ωB97M-V//ωB97X-D3(BJ) gives the gas-phase dissociation MeOH⁺ → OCH3⁺ (rearranged) + H (parent molecule: methanol) (remark: not checked against measurements) a dissociation energy at 0 K of 0.93 eV.
r²SCAN molecular dynamics gives one impact of a neutral 50 eV Ar atom on bare silicon (100) with p(2×2) dimer buckling (incident along the normal, aimed at a point 0.1 Å from the middle of the widest gap between the top atoms, on a line that passes 2.00 Å from Si 1.4 Å below the top and 0.10 Å from Si 2.7 Å below the top, slab at 0 K, depths below the host's highest atom, negative above it) (remark: one trajectory, not a mean) a kinetic energy of the projectile (at 26.6 fs) of 13.54 eV, a kinetic energy of the projectile (at 29.8 fs) of 3.51 eV, a kinetic energy of the projectile (at 177.4 fs) of 0.19 eV, a kinetic energy of the projectile (at 345.4 fs) of 0.06 eV, a kinetic energy of the projectile (at 495.4 fs) of 0.88 eV and a kinetic energy of the projectile (at 609.4 fs) of 1.24 eV.
r2SCAN meta-GGA predicts that an In atom (bonded to 5 O and 1 H; to 6 O without the defect; 1.89 Å from the defect) at an O vacancy holding one H (charge -1; as H on metal; the missing O was bonded to 3 In and 1 Ga; nearest metals In at 1.6 Å, In at 1.7 Å, In at 2.5 Å, In at 3.3 Å and In at 3.4 Å) in amorphous indium gallium zinc oxide with an atomic ratio of In:Ga:Zn = 4:1:1 (remark: not checked against measurements; a learned potential made the glass; it may ionize in a larger cell; metals trap two of the electrons, and in HSE06 such forms are almost never as stable as charge +1; without the cell's charged background, about 0.2 eV higher per unit of positive charge; with the core hole its sign may differ) has an initial-state In 1s binding-energy shift (relative to its element's mean in the defect-free film) of -0.15 eV and an initial-state In 1s binding-energy shift (relative to the same atom without the defect) of 0.07 eV.
ωB97M-V/SMD//B3LYP-D4 with no outer waters gives the aqueous species Fe(NH<sub>3</sub>)<sub>3</sub>(H<sub>2</sub>O)<sub>3</sub>³⁺ (octahedral structure, 2S + 1 = 6) a lowest Wiberg bond order from Fe to ammonia of 0.31, a highest Wiberg bond order from Fe to ammonia of 0.32 and a Wiberg bond order from Fe to water of 0.21.
HSE06-D3(BJ)//r²SCAN+rVV10 gives the reaction Al* + 3 Hacac(g) → Al vacancy holding 3 H + Al(acac)3(g) at a top Al atom (originally bonded to 3 O) on pristine amorphous Al<sub>2</sub>O<sub>3</sub> surface (lateral cell area of 1.11 nm²) (remark: r2SCAN+rVV10 missed its lab check on which materials etch; one patch of a glass that a learned potential made) an overall reaction energy per atom removed of -3.63 eV.
r2SCAN meta-GGA gives B in an interstitial position (B<sub>i</sub>) in 4H-carborundum (total spin moment of 0 μB in the +3 charge state and 1 μB in the +2 charge state, with a metastable structure in the +2 charge state) (remark: one vibration describes it poorly; from an extrapolated curve; such values missed their lab check) a Huang Rhys factor (charge +2, from the geometry of charge +3) of 26.
DFT (PBEsol) predicts that Mg in an interstitial position (Mg<sub>i</sub>) in zirconium(IV) silicate (ZrSiO<sub>4</sub>) (I4<sub>1</sub>/amd, #141) (at the global minimum of its migration energy profile) (remark: not checked against measurements) has a lowest principal value of the elastic dipole (positive if it expands the crystal) (charge +2, Fermi level at the valence band top) of 6.2 eV, a middle principal value of the elastic dipole (positive if it expands the crystal) (charge +2, Fermi level at the valence band top) of 9.2 eV and a highest principal value of the elastic dipole (positive if it expands the crystal) (charge +2, Fermi level at the valence band top) of 16.5 eV.
r2SCAN meta-GGA predicts that interstitial vanadium (V, which isn't a vacancy) in zinc-blende SiGe (F-43m) (an ordered alloy, in its lowest form at each charge) (remark: the spin is unsure; not checked against measurements) has a transition level above valence band (+2/+1) of 0.26 eV, a pressure coefficient of the transition level's height above the valence band (+2/+1) of -7 meV/GPa and a pressure coefficient of the transition level's depth below the conduction band (+2/+1) of -11 meV/GPa.
rev-vdW-DF2//r²SCAN+rVV10 predicts that the reaction [C5H7O2]* + MoOCl4 → Cl* + [C5H7O2]MoOCl3* at a full inhibitor layer of acetylacetone (enol) (bound by Hacac → C5H7O2* + ½ H2; 3.4 per nm²) on clean (100) surface of TiN (lateral cell area: 1.78 nm²) (remark: not checked against measurements; in the adsorbed product the ligand only bridges to the surface) has a reaction energy (from the separated reactants to the adsorbed products) of 0.40 eV.
r²SCAN+rVV10 predicts that tetragonal (P42/nmc) HfO<sub>2</sub> co-doped with 12.5 at.% Sc and 12.5 at.% Ta (cation basis) (fully relaxed Hf<sub>24</sub>Sc<sub>4</sub>Ta<sub>4</sub>O<sub>64</sub> supercell, one special quasi-random structure) (remark: the tetragonal cell is distorted, and is tetragonal only on average) has a density of 9.772 g/cm³ and an effective polar phonon frequency of 226 cm-1.
PBE0-D3(BJ)//ωB97X-D3(BJ) gives the gas-phase EI fragmentation pathway GaCl(OH)<sub>2</sub> + e⁻ → [GaCl(OH)]⁺ + OH + 2e⁻ (remark: not checked against measurements) a thermochemical threshold energy at 0 K of 12.12 eV.
B2GP-PLYP-D3(BJ)//ωB97X-D3(BJ) gives the gas-phase dissociative electron attachment e⁻ + HfCpCl2 → HfCpCl + Cl⁻ (remark: not checked against measurements; a ground state's spin is unsure) a thermochemical threshold energy at 0 K of 1.78 eV.
ωB97M-V//ωB97X-D3(BJ) gives the gas-phase dissociation Ru(acac)3⁻ → Ru(acac)2 + acac⁻ (acac: acetylacetonato) (remark: not checked against measurements) a dissociation energy at 0 K of 2.16 eV.
r²SCAN+rVV10 gives the reaction La-O + H2O → La-OH + H-O of one molecule with one La-O bond in amorphous La2Si2O7 (at one 2.64 Å bond picked as typical, with the attacked La bonded to 8 O, and the leaving O to 1 Si and 3 La at angles of 94°, 98° and 113° to the bond, with the molecule beside it, before it reacts) (remark: a learned potential made the glass; other bonds change too) a distance from the attacked La to the leaving O of 2.59 Å, a distance from the attacked La to the molecule's O of 2.54 Å, a distance from the molecule's O to the transferred H of 1.00 Å and a distance from the leaving O to the transferred H of 2.81 Å.
optB88-vdW//rev-vdW-DF2 predicts that the formation of Al(N(CH3)2)2F* and RuF4* from Al(N(CH3)2)2* and RuF5* on the Al termination of RuAl(100) (remark: this method puts whole depositions too far uphill) has a reaction energy (each species adsorbed separately) of -2.77 eV.
HSE06 on r²SCAN geometries predicts that an H atom (neighbours Zn at 1.74 Å (which has 3 O), In at 1.83 Å (4 O); nearest O at 2.73 and 2.77 Å) at an O vacancy holding one H (charge +1; as H on metal; the missing O was bonded to 3 In and 1 Zn; nearest metals Zn at 1.9 Å, In at 2.0 Å, In at 2.4 Å, In at 2.4 Å and Ga at 3.5 Å) in amorphous InGaZnO4 (remark: such values missed their lab check, which had only other elements; a learned potential made the glass) has a quadrupole coupling C_Q of ²H of 0.052 MHz and a field-gradient asymmetry η of 0.60.
HSE06 hybrid DFT predicts that Y3Ru (Pnma) (r2SCAN structure, axes c < a < b) has a ballistic conductance per area (across the (111) plane) of 0.203 ×10¹⁵ S/m².
r2SCAN meta-GGA gives S replacing Si at the (114)[1-10] STGB in C11b MoSi<sub>2</sub> (substitutional at a Si site 0.7 Å from the GB plane, one solute per 0.81 nm²) (remark: not checked against measurements) a segregation energy from a substitutional site in bulk MoSi2 (negative if bound) of -0.69 eV.
ωB97X-D3(BJ) predicts that the homogeneous gas-phase protolytic reaction between SiH<sub>3</sub>N(CH<sub>3</sub>)<sub>2</sub> and HCOOH producing SiH<sub>3</sub>OCHO and HN(CH<sub>3</sub>)<sub>2</sub> has a Si-N distance (reacting bond in the first reactant) of 1.72 Å, a Si-N Mayer bond order (reacting bond in the first reactant) of 1.11, a Hirshfeld charge on the Si in the first reactant of 0.34 e, a H-O distance (reacting bond in the second reactant) of 0.97 Å and a H-O Mayer bond order (reacting bond in the second reactant) of 0.95.
PBE0-D3(BJ) on r²SCAN+rVV10 geometries predicts that the reaction Si-O + H2O → Si-OH + H-O of one molecule with one Si-O bond in amorphous SiO_x network with stoichiometry x = 1.75 (represented by Si<sub>40</sub>O<sub>70</sub>) (single 1.63 Å bond picked for low TS energy, attacked Si 4-fold coordinated by O, leaving O 2-fold coordinated by Si, bond angle at that O 137°) (remark: not checked against measurements; the glass is a bond-switching model) has an energy of the molecule beside the bond before it reacts (relative to the free gas and the empty glass) of -0.44 eV.
HSE06 hybrid DFT gives hydrogen interstitial (H_i) in amorphous In-Ga oxide with In:Ga = 2:1 (N = 180 atoms, sample 7, E<sub>F</sub> − E<sub>CBM</sub> = 0, with respect to ½H<sub>2</sub>) (remark: a learned potential made the glass; the activation energy is too high, to judge by measurements) a lowest formation energy plus long-range migration barrier (charge +1) of -0.01 eV.
r²SCAN+rVV10 gives the reaction HCOOH → O2CH* + H* (by O-H scission, opening one of the surface's Si-O bonds) on methylated a-SiO<sub>2</sub> (SiOCH model) with 2.8 Si-CH<sub>3</sub> and 1.4 OH per nm² (lateral cell area: 1.45 nm²) (remark: not checked against measurements; one patch of a glass that a learned potential made; the slab may have a lower form) a reaction energy (from the separated reactants to the adsorbed products) of 0.27 eV.
RPBE predicts that a 2-atom Mo cluster on bare NiAl(110) (lowest form found, unreacted with the surface) (remark: the same calculation in r2SCAN+rVV10 missed its lab check) has a binding energy per atom against isolated adatoms (positive if bound) of 1.18 eV, an energy to detach one atom as an isolated adatom of 2.37 eV, an energy per atom relative to the bulk metal of 2.07 eV and a binding energy per atom against free atoms (positive if bound) of 3.59 eV.
DFT (PBEsol) predicts that coherently strained Nb on Pt(100) (remark: the same calculation in r2SCAN+rVV10 missed its lab check on wetting) has an energy per atom to add monolayer 1 from the unstrained bulk metal (negative if it wets) of -0.40 eV, an energy per atom to add monolayer 2 from the unstrained bulk metal of -0.29 eV, an energy per atom to add monolayer 3 from the unstrained bulk metal of 0.30 eV, a change in surface energy from the first monolayer, against the bulk metal of -0.84 J/m² and an energy per atom to bury the first monolayer under the substrate's top layer of -1.62 eV.
r²SCAN+rVV10//rev-vdW-DF2 gives the elementary step W(CH<sub>3</sub>)<sub>6</sub>* + * → W(CH<sub>3</sub>)<sub>5</sub>* + CH<sub>3</sub>* on W(110) (remark: this method puts whole depositions too far uphill) a reaction energy (each species adsorbed separately) of -4.71 eV.
r²SCAN+rVV10//rev-vdW-DF2 gives the loss of one H atom from adsorbed CCH<sub>2</sub>CH<sub>2</sub>CH(O)CHC to the Ru(0001) surface, leaving CCH<sub>2</sub>CHCH(O)CHC* and H* (remark: not checked against measurements) a reaction energy (each species adsorbed separately) of 0.44 eV.
RPBE + a Boltzmann size-effect model predicts that B33 ZrAl (orientation-averaged, single crystal, diffuse surface scattering (p = 0)) (remark: not checked against measurements; its bulk resistivity comes from a calculation that missed its lab check) has a square-wire resistivity at 295 K (5 nm wide) of 79.3 μΩ cm, a square-wire resistivity at 295 K (10 nm wide) of 60.5 μΩ cm, a square-wire resistivity at 295 K (20 nm wide) of 51.4 μΩ cm and a square-wire resistivity at 295 K (50 nm wide) of 46.4 μΩ cm.
HSE06 on r²SCAN geometries gives a Zn atom (bonded to 4 O; 2.69 Å from the defect) at interstitial H (charge -1; as a hydroxyl; nearest metals In at 2.6 Å, Zn at 2.6 Å, In at 2.6 Å, Zn at 2.7 Å and In at 2.9 Å) in In-Zn-O in the amorphous phase (In:Zn at. ratio 1:1) (remark: such values missed their lab check; a learned potential made the glass; it may ionize in a larger cell; metals trap two of the electrons, and in HSE06 such forms are almost never as stable as charge +1) a quadrupole coupling C_Q of ⁶⁷Zn of 24.1 MHz.
HSE06 hybrid DFT predicts that Yb-substituted wurtzite GaN (16.7% cation-site substitution) (fully relaxed Ga<sub>40</sub>Yb<sub>8</sub>N<sub>48</sub> supercell, one special quasi-random structure) (remark: not checked against measurements) has an electromechanical coupling kt² of 5.2 %.
HSE06 hybrid DFT predicts that a Sb dopant on a Si site (SbSi) in β-trisilicon tetranitride (charge 0, spin 1/2, about Cs symmetry, nucleus: Si with 4 N at 1.67 to 1.74 Å, 3.07 Å from the atom with the most spin, mean of 2 alike) (remark: this charge is never the stable one; the isotropic part lacks core polarization) has an isotropic ²⁹Si hyperfine coupling a of -6.34 MHz and an axial ²⁹Si hyperfine coupling b (A∥ = a + 2b) of -2.50 MHz.
transition-state theory on r²SCAN+rVV10 (no better than guessing on published processes) gives the initial uptake of RuO4 after the inhibitor 3-hexyne (100 Pa; a layer with a one-molecule gap in each cell wherever it stays) on clean Ru(0001) vs. amorphous SiO<sub>2</sub> with 4.1 OH/nm² (P<sub>prec</sub> = 10 Pa) (remark: this method missed its lab check on sticking probabilities; first steps on ideal surfaces, not a film's selectivity; one patch of a glass that a learned potential made; the limits are for a further step that takes 1 s or no time; the slab has a lower form; this approach missed its lab check on selectivity; uptake on Ru(0001) may be too high) a lower limit of log10 of the uptake rate on Ru(0001) over that on SiO2 (150 °C) of 11.3, a lower limit of log10 of the uptake rate on Ru(0001) over that on SiO2 (250 °C) of 10.0, a lower limit of log10 of the uptake rate on Ru(0001) over that on SiO2 (350 °C) of 9.1, a upper limit of log10 of the uptake rate on Ru(0001) over that on SiO2 (150 °C) of 23.4, a upper limit of log10 of the uptake rate on Ru(0001) over that on SiO2 (250 °C) of 22.0 and a upper limit of log10 of the uptake rate on Ru(0001) over that on SiO2 (350 °C) of 21.1.
a collision-limit estimate on r²SCAN-D4//PBE0-D3(BJ) predicts that the gas-phase reaction Ta(NtBu)Cl3 → Ta(NtBu)Cl2 + Cl (remark: not checked against measurements) has a log10 of an upper bound on the high-pressure rate constant in s⁻¹ (200 °C) of -34.7, a log10 of an upper bound on the high-pressure rate constant in s⁻¹ (300 °C) of -25.5 and a log10 of an upper bound on the high-pressure rate constant in s⁻¹ (400 °C) of -19.0.